DFT results

| Compound | System | Method | Remark | Result |
|---|---|---|---|---|
| dissociation step Mo(NH)Cl4(ad) → MoCl4(ad) + NH(ad) on β-Mo2N(001) with mixed Mo/N termination | - | harmonic transition-state theory on r2SCAN+rVV10//rev-vdW-DF2 | the same calculation in rev-vdW-DF2 missed its lab check on barriers; may include the slab's own magnetism | base-10 logarithm of the per-site reverse rate constant in s⁻¹ at 300 °C and unit coverages -3.5 |
| α-Al2O3 | Ga interstitial (Ga_i), at the lowest point of the migration energy curve | PBEsol | a rival form or path lies close; not checked against measurements | P_min (q = +3, E_F at VBM), lowest principal value of the elastic dipole tensor P_ij (P > 0 for expansion) 9.3 eV; elastic dipole tensor, middle principal component, q = +3, E_F at VBM, positive if the defect expands the lattice 10.9 eV; P_1 in the +3 charge state for E_F = E_v (elastic dipole principal values ordered P_1 ≥ P_2 ≥ P_3, positive for dilatation of the crystal) 48.6 eV |
| amorphous In-Ga-Zn oxide (In:Ga:Zn = 10:1:1) | O atom (neighbours In at 2.11 Å (which has 5 O), In at 2.25 Å (6 O), In at 2.25 Å (5 O), In at 2.30 Å (5 O)), defect-free, quenched sample 4, 1 eV broadening, energy scale calibrated to ZnO's measured peak | r2SCAN with a full core hole | not checked against measurements; a learned potential made the glass | O K-edge σ_abs at peak 1 of 3 1.22 Mb; O K-edge XAS peak cross-section (peak 2 of 3) 0.84 Mb; O K-edge absorption cross section at the 3rd of 3 peaks 0.59 Mb |
| dissociative (e,2e) reaction of gas-phase MnOCl2 leading to neutral MnOCl and the Cl⁺ ion | - | ωB97M-V//ωB97X-D3(BJ) | not checked against measurements; spin-contaminated | thermochemical onset at 0 K 15.68 eV |
| initially bare Si0.5Ge0.5(100), with buckled dimers (p(2×2)), after adsorbing 16.3 F per nm² | A = 1.23 nm² per surface cell | HSE06//r2SCAN+rVV10 | a rebuilt layer, which a real surface needn't reach; one random arrangement of the alloy; r2SCAN+rVV10 missed its lab check on level shifts | HOMO level of the slab's upper half relative to vacuum -6.79 eV; LUMO level of the upper half of the slab relative to vacuum -4.85 eV |
| reaction Al(CH3)3* → Al(CH3)2* + CH3* on Al-terminated RuAl(100) precovered with 2.8 CH3 per nm² | lateral cell area: 1.07 nm² | harmonic transition-state theory on r2SCAN+rVV10//rev-vdW-DF2 | the same calculation in rev-vdW-DF2 missed its lab check on clean surfaces' barriers; may be too fast, as any rise to the separated fragments isn't counted | log10 of the forward rate constant in s⁻¹ at 200 °C 1.5; log10 of the forward rate constant in s⁻¹ at 300 °C 3.6; log10 of the forward rate constant in s⁻¹ at 400 °C 5.1; log10 of the reactive sticking probability at 300 °C, assuming no blocking by the layer -0.2 |
| substrate-free HfO2 film with a thickness of 4 cation layers, cut parallel to the (111) plane of the polar Pca21 crystal | c-axis polarization, 45 Å² cell, 4 H2O added to each surface, 1 H⁺ relocated from the positively poled to the negatively poled surface | r2SCAN+rVV10 | not checked against measurements | avg. bond length (cation layer no. 1 from the +P surface) 2.138 Å; avg. bond length (cation layer no. 2 from the +P surface) 2.130 Å; avg. bond length (cation layer no. 3 from the +P surface) 2.130 Å; avg. bond length (cation layer no. 4 from the +P surface) 2.131 Å |
| initially bare wurtzite ZnO(10-10) slab with 0.7 adsorbed HCl per nm² | reaction HCl(g) → HCl(surface, split or whole), A = 1.34 nm² per surface cell | RPBE//r2SCAN+rVV10 | not checked against measurements | average reaction energy from zero to this coverage -1.63 eV |